Q: What does rev-vdW-DF2 give for the band of the umbrella of CH3 bonded to C (2 modes per cell) at the reacting site after the step O-SiMe3* + AlMe2(OiPr) → O-AlMe(OiPr)* + SiMe4 (earlier: SiMe3(NMe2) binds at O-H and loses NMe2 as HNMe2) on α-cristobalite SiO2(101) slab bearing 4.9 single silanols (≡Si-OH) per square nanometer of surface (supercell cross-section 1.6 nm²) (remark: such values missed their lab check in r2SCAN+rVV10; the product may have lower forms)?
A: The harmonic wavenumber (intensity-weighted mean) is 1355 cm-1.

Task: estimate the ωB97M-V/SMD//B3LYP-D4 result for the aqueous cleavage of the In-N bond of In(NH2)2(NH3)-NHIn(NH2)2(NH3) (a cluster model of InN) by HF with H3O⁺ (3 further explicit waters, etchant at 1 mol/L, its parts already together, a path on which the metal first binds the new group) (remark: this method missed its lab check; the metal has fewer neighbors than in many solids, so may react far more easily than its film; the metal may hold too few waters; ωB97M-V's barriers on metals are below measured ones; forms with a further bridge, which can be much lower, were left out).
Answer: Gibbs energy barrier at 25 °C (largest rise from the reactants or any minimum reached first) 85.6 kJ/mol and log10 of the Eyring rate per bond in s⁻¹ (25 °C, 1 mol/L of preassociated etchant) -2.2

Q: What does HSE give for B_Ga–v_Ga in gallium arsenide GaAs (charge -1, spin 1, about Cs symmetry, nucleus: As with 4 Ga at 2.45 to 2.48 Å, 7.9 Å from the atom with the most spin, mean of 2 alike) (remark: the isotropic part lacks core polarization; in a test radical the isotropic part was over 25% off the all-electron value)?
A: The isotropic ⁷⁵As hyperfine coupling a is 8.66 MHz and the axial ⁷⁵As hyperfine coupling b (A∥ = a + 2b) is 8.12 MHz.

Task: estimate the PBEsol on HSE06 geometries result for a Si vacancy (charge -2; 8.9 Å into the Si0.75Ge0.25 from the interface; nearest its centre are Si at 1.2 Å, Si at 2.1 Å and Si at 2.1 Å) in a stack of SiO2 on Si0.75Ge0.25(001) biaxially strained to the Si lattice constant (remark: atoms' shifts narrowly missed their lab check; one small model of the interface; the alloy is an ordered stand-in).
Answer: initial-state Si 2p binding-energy shift caused by the defect (one atom 3.6 Å from the defect's centre, the higher in value of 2 sorts there) -0.32 eV, initial-state Ge 2p binding-energy shift caused by the defect (one atom 3.7 Å from the defect's centre) -0.42 eV, initial-state Si 2p binding-energy shift caused by the defect (one atom 3.7 Å from the defect's centre) -0.29 eV, initial-state Si 2p binding-energy shift caused by the defect (mean over 3 atoms 3.8 Å from the defect's centre) -0.60 eV, initial-state Ge 2p binding-energy shift caused by the defect (one atom 3.8 Å from the defect's centre) -0.59 eV and initial-state Si 2p binding-energy shift caused by the defect (one atom 3.9 Å from the defect's centre) -0.63 eV

Task: estimate the binary-encounter-Bethe (BEB) theory on G0W0 levels//ωB97X-D3(BJ) result for gaseous 4-CF3C6H4NH2 (name: 4-(trifluoromethyl)aniline) (remark: not checked against measurements).
Answer: electron energy at the peak of the ionization cross section 86 eV

Q: What does r2SCAN ΔSCF on r2SCAN+rVV10 geometries give for an F atom (in CHF2; bonded to C) of reacted CF2 (turned into CHF2 (with H from the slab, on Hf and O)) on amorphous HfO2 with 6.7 OH groups/nm² (at a coverage of 0.84/nm²) (remark: not checked against measurements; one small patch, and a learned potential made the glass; other products may be lower)?
A: The core-level F 1s binding-energy shift (relative to F bonded to C in gaseous CF2) is -4.03 eV, the initial-state part of the F 1s shift (relative to F bonded to C in gaseous CF2) is -2.56 eV and the final-state (screening) part of the F 1s shift (relative to F bonded to C in gaseous CF2) is -1.47 eV.

Q: What does DD-PBE0 on HSE06 geometries give for C_N–Ti_Al in aluminum nitride AlN (charge +1, spin 1/2, about C3v symmetry, nucleus: Al with 4 N at 1.89 to 1.90 Å, 4.32 Å from the atom with the most spin, mean of 6 alike)?
A: The net spin on the atom (in its Voronoi cell) is 0.002 electrons.

Task: estimate the PBEsol + transition-state theory with r2SCAN vibrations result for Mo_Si-V_Si pair in molybdenum silicide MoSi2 (I4/mmm) (remark: the same calculation in r2SCAN missed its lab check on diffusion in compounds; a lower path may exist; uses lower magnetic states in which it wasn't relaxed).
Answer: log10 of the defect's own diffusion coefficient in cm²/s at 300 °C (along c) -27.4